First-principles data

| compound | case | theory | remark | result |
|---|---|---|---|---|
| the reaction Al(Me-amd)(CH3)2* → Al(Me-amd)(CH3)* + CH3* on Al/Rh-terminated RhAl(110) | Me-amd: N,N'-dimethylacetamidinate | optB88-vdW//rev-vdW-DF2 | the same calculation in rev-vdW-DF2 missed its lab check | activation barrier from the adsorbed reactant 0.25 eV; energy of the transition state relative to the gas-phase reactant -1.48 eV |
| the reaction Sc(cyclo[CCHCHCHCH])(Me-amd)(Cp)* → Sc(Me-amd)(Cp)* + cyclo[CCHCHCHCH]* on Al/Sc-terminated Al3Sc(111) | Me-amd: N,N'-dimethylacetamidinate | RPBE//rev-vdW-DF2 | - | activation barrier from the adsorbed reactant 0.48 eV |
| CH₂CCH₂(ads) → CH₂CCH(ads) + H(ads) on the Ir(211) surface | - | RPBE//rev-vdW-DF2 | - | activation barrier from the adsorbed reactant 0.85 eV; energy of the transition state relative to the gas-phase reactant -1.24 eV |
| dissociation of COH* into OH* and C* on Si-terminated C49 TiSi₂(021) (lattice parameters a < c < b) | - | r²SCAN+rVV10//rev-vdW-DF2 | the same calculation in rev-vdW-DF2 missed its lab check | activation barrier from the adsorbed reactant 0.28 eV |
| the reaction Mo((CH3)3CN)2(N(CH3)2)2* → Mo((CH3)3CN)(N(CH3)2)2* + (CH3)3CN* on Mo(110) precovered with 1.1 (CH3)3CN per nm² | 1.75 nm² cell | RPBE//rev-vdW-DF2 | an adsorbed state may be short-lived; only an estimate, as no saddle converged; the reactant is unbound in this method, so this means little | activation barrier from the adsorbed reactant 0.60 eV |
| the reaction RhCl(PF3)2* → Rh(PF3)2* + Cl* on Rh(111) precovered with 6.4 CH3 per nm² | 1.57 nm² cell | rev-vdW-DF2 | this method missed its lab check on clean surfaces' barriers; the saddle has no imaginary mode on a rigid slab | activation barrier from the adsorbed reactant 0.33 eV; energy of the transition state relative to the gas-phase reactant -2.49 eV; energy of the transition state less that on the clean surface, both relative to the gas 0.76 eV |
| reaction Ti(HI)N* → TiN* + HI* on N/Ti-terminated TiN(100) | - | rev-vdW-DF2 | this method missed its lab check; the top lies below the separated reactants or products | activation barrier from the adsorbed reactant 0.33 eV |
| loss of one Cl atom from adsorbed SiCl₃ to the surface, forming SiCl₂* and Cl*, on Si-terminated MoSi₂(112) in the tetragonal phase | - | rev-vdW-DF2 | this method missed its lab check | activation barrier from the adsorbed reactant 0.23 eV |
| PtSi(011) surface reaction cyclo[C(CH₃)(SiH₂)CHCHCHCH]* → cyclo[C(CH₃)(SiH)CHCHCHCH]* + H* (silicon termination, unit cell with b < a < c) | - | RPBE//rev-vdW-DF2 | the saddle has no imaginary mode on a rigid slab | activation barrier from the adsorbed reactant 0.72 eV |
| CCHCHCO* → CHCHC* + CO* on Ru(0001) | - | RPBE//rev-vdW-DF2 | the saddle is mainly another motion than the bond's breaking | activation barrier from the adsorbed reactant 0.60 eV |
| the reaction Al(C2H5)3* → Al(C2H5)2* + C2H5* on Al-terminated γ-TiAl(110) | - | RPBE//rev-vdW-DF2 | it probably has a faster way to split; a reactant or product has no intact minimum; the reactant is unbound in this method, so this means little | activation barrier from the adsorbed reactant 0.01 eV |
| reaction Ru(chd)* → Ru* + chd* on Ru/Si-terminated CsCl-type RuSi(110) | chd: 1,3-cyclohexadiene | r²SCAN+rVV10//rev-vdW-DF2 | the same calculation in rev-vdW-DF2 missed its lab check; only an estimate, as no saddle converged | activation barrier from the adsorbed reactant 2.05 eV |
| H atom transfer from adsorbed SiH₂Cl₂ to the Si-terminated CoSi₂(111) surface, leaving SiHCl₂* | - | r²SCAN+rVV10//rev-vdW-DF2 | the same calculation in rev-vdW-DF2 missed its lab check; the saddle is mainly another motion than the bond's breaking | activation barrier from the adsorbed reactant 0.26 eV; energy of the transition state relative to the gas-phase reactant -0.10 eV |
| the reaction SiH3Cl* → SiH2Cl* + H* on Si-terminated NbSi2(10-12) | - | RPBE//rev-vdW-DF2 | - | activation barrier from the adsorbed reactant 0.02 eV; energy of the transition state relative to the gas-phase reactant -0.19 eV |
| elementary step CH₃CH(CH₃)NC(CH₃)NC(CH₃)CH₃* → CH₃CH(CH₃)NC(CH₃)NC(CH₂)CH₃* + H* at the Co/Si-terminated (100) surface of CoSi | - | r²SCAN+rVV10//rev-vdW-DF2 | the same calculation in rev-vdW-DF2 missed its lab check; the slab's lower magnetic state isn't used | activation barrier from the adsorbed reactant 0.27 eV; energy of the transition state relative to the gas-phase reactant -2.75 eV |
| H atom transfer from adsorbed CHCHCH to the Al-terminated RuAl(100) surface, leaving CHCHC* | - | rev-vdW-DF2 | this method missed its lab check | activation barrier from the adsorbed reactant 1.54 eV |
| reaction Ta(CH3NCH2)(N(CH3)2)4* → Ta(N(CH3)2)4* + CH3NCH2* on Al-terminated Al3Ta(110) | - | RPBE//rev-vdW-DF2 | - | activation barrier from the adsorbed reactant 0.48 eV |
| conversion of adsorbed Mo(NH)F to adsorbed Mo(HF)N on Mo/N-terminated β-Mo₂N(001) | - | RPBE//rev-vdW-DF2 | the barrier may be far too high, as the path may not begin at the reactant's lowest pose | activation barrier from the adsorbed reactant 2.37 eV |
| elementary step Ta(NH₃)Br₄* → Ta(NH₂)Br₄* + H* on the N-terminated (101̄1) surface of ε-phase TaN | - | RPBE//rev-vdW-DF2 | a reactant or product has no intact minimum | activation barrier from the adsorbed reactant 1.37 eV |
| the reaction CH3C(O)N* → CH3CN* + O* on Cu(111) | - | rev-vdW-DF2 | this method missed its lab check | activation barrier from the adsorbed reactant 1.12 eV |
| splitting of adsorbed Al(N(CH₃)₂)(CH₃) into surface-bound Al(N(CH₃)₂) and CH₃ fragments on the aluminum-terminated (110) face of Al₃Ti | - | RPBE//rev-vdW-DF2 | - | activation barrier from the adsorbed reactant 1.22 eV |